Calculations on InB₃P₄ (P4̄m2) with MACE-MPA-0 (machine-learned potential) yield a lowest optical phonon frequency at Γ (imaginary shown as negative) of 74.24 cm⁻¹.
Calculations on Al2PAs (P-4m2) (at 2 GPa) with DFT-PBEsol (remark: without LO-TO splitting) yield a highest-frequency Γ mode without LO–TO splitting of 428 cm⁻¹.
Calculations on CoAsO₄ (C2/m) (4 GPa) with evGW0@PBEsol yield a calculated electronic band gap of 2.87 eV.
Calculations on InAgCa₂ (P4/mmm) with r2SCAN-L yield a N(E) within ~0.2 eV of E_F of 0.649 states/eV per atom.
Calculations on Pb₃BaSe₄ (Cmmm) with PET-OMAD-S (machine-learned potential) yield a compression modulus of 44 GPa.
Calculations on Mg₄Cl₃FAt₄ (I4̄2m) with HSE06+D3 yield a calculated minimum direct band gap of 2.587 eV.
Calculations on IrRuMoO₆ (P3m1) (+1% biaxial strain parallel to (0001)) with mBEEF yield a N(E) within ~0.2 eV of E_F of 0.241 states/eV per atom, a spin polarization near the Fermi level of 8.10 %, a highest spin moment of any atom of 1.791 μ_B, a strain energy E_s of 2.911 meV atom⁻¹ and an average in-plane stress (tensile positive) of 5.287 GPa.
Calculations on Ir₂FeMn (I4̄m2) with DFT-PBEsol (remark: doubtful) yield a speed of sound (longitudinal, polycrystalline) of 5.572 km/s, a transverse acoustic velocity v_T in polycrystalline form of 3.268 km/s and an elastic-constant Debye temperature T_D of 465.2 K.
Calculations on Mn₂V (I4/mmm) with optB88-vdW yield a lowest optical phonon frequency at Γ (imaginary shown as negative) of 160.8 cm⁻¹.
With Stillinger-Weber (force field), we obtain for Hg₃ZnSeTe₃ (R3m) a lowest optical phonon frequency at Γ (imaginary shown as negative) of 54.76 cm⁻¹.
Calculations on Al₄Pd₅Zn (P4/mmm) (cell parameters taken from MgPd₅Al₄) with DFT-PBEsol yield a N(E) within ~0.2 eV of E_F of 0.346 states/eV per atom.
With DFT-r2SCAN, we obtain for cubic MgO₂ (-4.5% biaxial strain parallel to (001)) a strain energy E_s of 40.15 meV atom⁻¹ and an average in-plane stress (tensile positive) of -16.21 GPa.
Calculations on Zn₂Ba₂AsSbF₂ (P4mm) (-1.5% strain applied along the [100] axis) with PBE0-1/3 yield a calculated minimum direct band gap of 1.688 eV.
Calculations on EuB₂ (I4/mmm) (cell parameters taken from EuC₂) with DFT-r2SCAN yield a N(E) within ~0.2 eV of E_F of 0.911 states/eV per atom, an average Fermi velocity of 3.122 10⁵ m/s, a spin polarization near the Fermi level of 46.08 % and a highest spin moment of any atom of 6.411 μ_B.
With DFT (LDA), we obtain for Nb₃Ge₂Sn (P3m1) an enthalpy of formation of 0.41 eV per atom.
Calculations on Al₂In₂PAs₃ (P4̄m2) (+2% biaxial strain parallel to (110)) with DFT-HSE06 yield a lowest optical phonon frequency at Γ (imaginary shown as negative) of 60.69 cm⁻¹.
Calculations on Hg₂PbS₃ (Cc) with DFT-r2SCAN (remark: doubtful: the cell's symmetry or starting geometry may have kept it from a lower structure; without LO-TO splitting) yield a highest-frequency Γ mode without LO–TO splitting of 276 cm⁻¹.
With BEEF-vdW, we obtain for AlZr₂B₆ (R3̄m) a compression modulus of 221 GPa.
With vdW-DF-C09, we obtain for SnAgAu (P4/nmm) an enthalpy of formation of -0.09 eV per atom.
Calculations on TiZrGe₂O₈ (Immm) (5 GPa) with GLLB-SC yield a calculated electronic band gap of 3.65 eV.
Calculations on AlAgTa (Imma) with DFT-PBEsol yield an enthalpy of formation of -0.02 eV per atom.
Calculations on AgSbF₆ (R3̄) with DFT-r2SCAN (remark: doubtful: it relaxed to a cell whose proportions differ from the given one's by over 8%) yield a lowest optical phonon frequency at Γ (imaginary shown as negative) of 75.77 cm⁻¹, a relative permittivity ε_r (electronic contribution, averaged over directions) of 2.257 and a direction-averaged n(0) of 1.502.
Calculations on Co₄Cu₃Ge₂ (P3̄m1) with DFT-r2SCAN (remark: doubtful) yield a compression modulus of 174 GPa.
Calculations on LiNbO3-type MgTiO3 (R3c) (+2% biaxial strain in the (10-10) plane) with DFT-r2SCAN yield a lowest optical phonon frequency at Γ (imaginary shown as negative) of 236.1 cm⁻¹, a relative permittivity ε_r (electronic contribution, averaged over directions) of 4.617 and a direction-averaged n(0) of 2.149. In experiments on unstrained MgTiO3 (geikielite (hexagonal), R-3), the refractive index is 2.19 (mean index).